First-principles data

With MACE-MPA-0 (machine-learned potential), we obtain for FeCoPd (P3m1) a lowest optical phonon at the zone centre (negative if imaginary) of 90.06 cm⁻¹.
With PBE, we obtain for monoclinic FeCa2SbO6 (#11) (at 3 GPa) (remark: not the ground state) a calculated band gap of 0.00 eV.
With PBE, we obtain for monoclinic InAuO3 (#15) a density of 8.370 g/cm³, a mean distance to the nearest neighbour of 2.049 Å, a lattice constant a of 4.104 Å, a lattice constant b of 10.92 Å, a lattice constant c of 6.679 Å and a β of the conventional cell of 107.5 °.
Calculations on orthorhombic ScBN2 (#59) with PBE yield a density of 3.554 g/cm³, a mean distance to the nearest neighbour of 1.660 Å, a lattice constant a of 2.844 Å, a lattice constant b of 4.795 Å, a lattice constant c of 5.741 Å and a mean distance from the Sc site to its 3 nearest neighbours of 2.062 Å.
Calculations on rhombohedral NbFe3Li2O8 (#166) with PBE (remark: not the ground state) yield a net magnetic moment of 1.00 μB/atom.
With PET-MAD-S 1.6+D3(BJ) (machine-learned potential), we obtain for tetragonal AlGa2Sb3 (#119) a volume of 28.6 Å³/atom.
Calculations on hexagonal CuNa2LiSe2 (#187) with PBEsol0 yield a calculated smallest direct gap of 2.154 eV.
With PBE, we obtain for orthorhombic BaLi2Si4 (#46) (remark: without LO-TO splitting) a highest zone-center phonon frequency of 486 cm-1.
Calculations on BaSrHfTiO6 (P4/nmm) (-1.5% biaxial strain in the (001) plane) with r²SCAN yield a calculated smallest direct gap of 2.261 eV.
With PET-OMat-S (machine-learned potential), we obtain for monoclinic NiNaSe2 (#15) (remark: doubtful: it relaxed to a cell whose proportions differ from the given one's by over 8%) a volume of 21.5 Å³/atom.
With PBE, we obtain for TaRuCoAl (P4mm) (remark: without LO-TO splitting) a highest zone-center phonon frequency of 365 cm-1.
Calculations on trigonal MgCdSSe (#156) (+1.5% biaxial strain in the (0001) plane, other dimensions held) with PBE yield an energy relative to the unstrained cell of 3.666 meV/atom and a mean in-plane stress, positive in tension of 1.601 GPa.
With PBE, we obtain for trigonal Be2HgCdSe4 (#156) a volume of 23.3 Å³/atom.
Calculations on trigonal Cd6S3Se2Te (#157) with LDA yield a formation energy of -0.55 eV/atom.
With PBE, we obtain for VMnFe4 (P-6m2) (remark: doubtful) a density of states within about 0.4 eV of the Fermi level of 1.254 states/eV per atom, a spin polarisation near the Fermi level of -4.19 % and a largest spin moment on one atom of 3.109 μB.
Calculations on orthorhombic TaHfLi2 (#25) with SevenNet-l3i5 (machine-learned potential) (remark: without LO-TO splitting) yield a highest zone-center phonon frequency of 425 cm-1.